DFT results

Q: What does HSE06+D3 give for chalcopyrite-type zinc silicon phosphide?
A: The atomic volume is 18 Å3/atom.

Q: What does B3LYP give for rubidium carbonate in P21/c, #14?
A: The calculated energy gap is 5.1 eV.